r2SCAN on r2SCAN+rVV10 geometries run on α-cristobalite SiO2(101) with 4.9 single silanols per nm², O atom (in C8H13HfO; bonded to C and Hf; accepting an H bond from O) of the adsorbed product of the step O-H* + Hf(MeCp)2Me(OMe) → O-Hf(MeCp)Me(OMe)* + MeCpH, coverage 0.61 per nm² (remark: the product may have lower forms) finished: ground-state QTAIM charge of O = -1.21 e, Bader charge on core-ionised O, counting the hole's positive charge = -0.70 e, increase in the adsorbate's Bader electron population with the core hole (an overestimate of the charge transfer) = 0.13
r2SCAN on r2SCAN+rVV10 geometries run on clean Cu(111) surface, O atom (in OH; bonded to H, and to 3 Cu of the surface) of reacted HO2 (split into OH (on Cu) and O (on Cu)), coverage = 1.14/nm2 (remark: other products may be lower) finished: ground-state QTAIM charge of O = -1.26 e, Bader charge on core-ionised O, counting the hole's positive charge = -0.87 e, increase in the adsorbate's Bader electron population with the core hole (an overestimate of the charge transfer) = 0.47
r2SCAN on r2SCAN+rVV10 geometries run on bare a-InGaZnO4, surface O atom (bonded to Ga and In, and to O of the adsorbate; 2.3 Å below the adsorbate-free surface's top heavy atom) beside adsorbed atomic O, coverage = 0.86/nm2 (remark: one small patch, and a learned potential made the glass; a bond of the surface opens; less sure, as electrons probably drifted into a level that the hole pulls down) finished: Bader charge on core-ionised O, counting the hole's positive charge = -0.45 e
r2SCAN run on added oxygen atom in amorphous Ta50Si20N30, individual cell, minimum-energy site, local environment: Ta at 2.04, 2.13, 2.22, 2.43 Å (remark: a learned potential made the glass) finished: atoms-in-molecules (AIM) net charge on the O atom = -1.28 e, est. partial vol. of O = 4.8 Å³, max. host atom displacement (N moves most) = 1.45 Å
r2SCAN on r2SCAN+rVV10 geometries run on OH- and H-passivated Si(100)-2×1 (one of each per dimer, OH lining one side of the row and H the other), O atom (in C3H6O2; bonded to C, and to Si of the surface) of reacted EtCOOH (inserted into a surface Si-Si bond), coverage = 0.85/nm2 (remark: other products may be lower) finished: ground-state QTAIM charge of O = -1.41 e, Bader charge on core-ionised O, counting the hole's positive charge = -0.82 e, increase in the adsorbate's Bader electron population with the core hole (an overestimate of the charge transfer) = 0.31
r2SCAN on r2SCAN+rVV10 geometries run on pristine TiN (100) facet, O atom (bonded to Ti of the surface; one of 3 alike) of reacted O3 (split into 3 × O (on Ti)), coverage = 0.86/nm2 (remark: other products may be lower) finished: ground-state QTAIM charge of O = -0.89 e, Bader charge on core-ionised O, counting the hole's positive charge = -0.59 e, increase in the adsorbate's Bader electron population with the core hole (an overestimate of the charge transfer) = 0.75
r2SCAN run on added oxygen atom in amorphous Ta4N5, most stable position in a single cell, tantalum neighbors at 1.96, 2.12 and 2.14 Å (remark: a most stable site has a host atom moved to another place, and a lower one may have been missed; a learned potential made the glass) finished: atoms-in-molecules (AIM) net charge on the O atom = -1.26 e, est. partial vol. of O = 2.7 Å³, max. host atom displacement (N moves most) = 1.60 Å
r2SCAN on r2SCAN+rVV10 geometries run on amorphous Al2O3 surface at a coverage of 7.2 OH per nm², O atom (bonded to C, and to Al of the surface) of intact adsorbed hexafluoroacetylacetone (enol), coverage = 0.90/nm2 (remark: one small patch, and a learned potential made the glass; the surface is metastable, as it has a lower form) finished: ground-state QTAIM charge of O = -1.28 e, Bader charge on core-ionised O, counting the hole's positive charge = -0.77 e, increase in the adsorbate's Bader electron population with the core hole (an overestimate of the charge transfer) = 0.18
r2SCAN on r2SCAN+rVV10 geometries run on clean, distorted cubic TaN(100) surface, O atom (in CO; bonded to C, and to Ta of the surface) of reacted CO (turned into CNO (with N from the slab, on Ta)), coverage = 0.65/nm2 (remark: the thin slab distorts; the surface is metastable, as it has a lower form; includes a rearrangement of the slab; other products may be lower) finished: ground-state QTAIM charge of O = -1.23 e, Bader charge on core-ionised O, counting the hole's positive charge = -0.73 e, increase in the adsorbate's Bader electron population with the core hole (an overestimate of the charge transfer) = 0.72
r2SCAN on r2SCAN+rVV10 geometries run on bare β-Si3N4(0001), O atom (bonded to O, and to Si of the surface) of intact adsorbed O2, coverage 0.67 per nm² (remark: the surface is metastable, as it has a lower form; at best metastable, as a reacted form is lower) finished: ground-state QTAIM charge of O = -0.81 e
r2SCAN run on monoclinic HfO2 [P2_1/c], bromine replacing oxygen, charge +1, on the O site with 3 Hf at 2.04 to 2.14 Å, atom: O with 4 Hf at 2.02 to 2.27 Å, 4.4 Å from the defect finished: O Bader charge q (ground state) = -1.32 e, change in O Bader charge relative to the perfect crystal = 0.03 e
r2SCAN on r2SCAN+rVV10 geometries run on 0.25 ML O(fcc)/Ir(111)-(2×2), surface O atom (bonded to Ir, and to C of the adsorbate; 0.8 Å above the adsorbate-free surface's top heavy atom) beside reacted pyridine (split into C5H4N (on Ir and O) and H (on Ir)), coverage = 0.98/nm2 (remark: other products may be lower) finished: ground-state QTAIM charge of O = -1.10 e, Bader charge on core-ionised O, counting the hole's positive charge = -0.71 e
r2SCAN run on cubic In2O3, selenium replacing oxygen, net charge 0 e finished: Bader atomic charge at a single O site (distance to defect centre: 3.2 Å) = -1.28 e, Bader atomic charge at a single O site (distance to defect centre: 3.3 Å) = -1.29 e, average Bader charge of 2 O atoms 3.4 Å from the defect center = -1.29 e, average Bader charge of 2 O atoms 3.6 Å from the defect center = -1.28 e, Bader atomic charge at a single O site (distance to defect centre: 4.3 Å) = -1.27 e, Bader atomic charge at a single O site (distance to defect centre: 4.4 Å) = -1.28 e
r2SCAN on r2SCAN+rVV10 geometries run on clean W(110) surface, O atom (in Cl3MoO; bonded to Mo, and to W of the surface) of the adsorbed product of the step MoOCl4 → MoOCl3* + Cl*, coverage = 0.88/nm2 (remark: not fully relaxed in its magnetic state; the product may have lower forms) finished: ground-state QTAIM charge of O = -1.03 e, Bader charge on core-ionised O, counting the hole's positive charge = -0.71 e, increase in the adsorbate's Bader electron population with the core hole (an overestimate of the charge transfer) = 0.81
r2SCAN on r2SCAN+rVV10 geometries run on gaseous triisopropoxyborane (B(OiPr)3), O atom (bonded to B and C; one of 3 alike), isolated molecule finished: ground-state QTAIM charge of O = -1.38 e, Bader charge on core-ionised O, counting the hole's positive charge = -0.78 e
r2SCAN run on amorphous HfO2 between Ti3AlC(001) electrodes, O atom (bonded to 2 Hf at 2.00 to 2.05 Å and 1 Ti at 2.02 Å; 2.0 Å into the amorphous HfO2 from the electrode's outer plane) in a stack (remark: one small model of the interface; the stack's own moments are left out) finished: ground-state QTAIM charge of O = -1.37 e, number of screening electrons drawn onto the core-hole atom in states within roughly 1 eV of the Fermi energy = -0.01